## C interstitial located at the Sigma 11 (113)[1-10] symmetric tilt boundary in fluorite NiSi₂, one solute atom per 0.72 nm²
DFT-PBEsol results
remark: not checked against measurements
change in Griffith work of interfacial separation per solute atom (Rice-Wang, negative if embrittling), solute at the energetically preferred site on either fracture surface: 0.06 eV

## amorphous InGaZnO4, O atom (neighbours Ga at 1.80 Å (which has 4 O), Zn at 1.86 Å (4 O), In at 2.18 Å (6 O); 2.37 Å from the defect) at interstitial H (charge 0; as H on metal; nearest metals Zn at 1.9 Å, In at 2.7 Å, Ga at 2.9 Å, Ga at 3.2 Å and In at 3.2 Å)
HSE06 on r²SCAN geometries results
remark: a learned potential made the glass; the structure isn't a minimum in HSE06; this form is never the stable one in HSE06
integrated s spin density within the atom's PAW sphere: 0.005 electrons
p-projected spin density integrated over the atomic PAW sphere: 0.117 electrons

## gaseous CH2OMe, name: methoxymethyl radical
CCSD(T)//ωB97X-D3(BJ) results
IP_ad: 6.94 eV

## bcc Mo(110) / 3.5 O atoms per nm² / bcc W(110) junction, listed from the bottom up, strained by up to 0.3%, close-packed rows parallel
PBEsol + Landauer transport results
remark: the same calculation in r2SCAN missed its lab check on sharp joins of pure metals; an idealized interface
RA: 0.564 fΩ m²
average reflection probability R for electrons incident from the lower Mo side: 45.7 %
average electron reflection coefficient, incident from the top W: 27.2 %
area-normalised Landauer conductance, G/A: 0.6461 ×10¹⁵ S/m²